Si(100)-(2×1):H with one H on each dimer atom, etch step (*Si)2(*SiH)SiH + Cl2(g) → (*Si)(*SiH)SiHCl + *SiCl (Cl2 breaking the Si-Si back bond), 1.18 nm² cell
functional: r²SCAN+rVV10
remark: other bonds change too; the saddle covers only part of the step
Si-Cl distance at the transition state (a bond that the reaction forms, shorter of two): 2.21 Å
Si-Cl distance at the transition state (a bond that the reaction forms, longer of two): 5.58 Å
Cl···Cl separation in the transition state, a bond that is broken: 2.75 angstrom
Si···Si separation in the transition state, a bond that is broken: 2.37 angstrom
lower bound on the imaginary frequency of the transition state: 20 cm⁻¹